First-principles data

1. WC-type HfS, Cl dopant on a S site, 1 in 18: HISS density of states within about 0.4 eV of the Fermi level 0.210 states/eV per atom